- W(110), with half a layer of O in threefold hollows (2×1), surface W atom (bonded to O and 10 W, and to O and Ru of the adsorbate; 1.2 Å below the adsorbate-free surface's top heavy atom) beside reacted RuO4 (split into O2Ru (on W) and 2 × O (on W)), coverage 0.88 per nm²: RPBE ΔSCF on r2SCAN+rVV10 geometries (remark: its lab check passed, but had no case like this; other products may be lower) BE(W 4f7/2) relative to the Fermi edge with single-line experimental calibration 31.59 eV, ΔBE(W 4f7/2) vs. the substrate peak 0.20 eV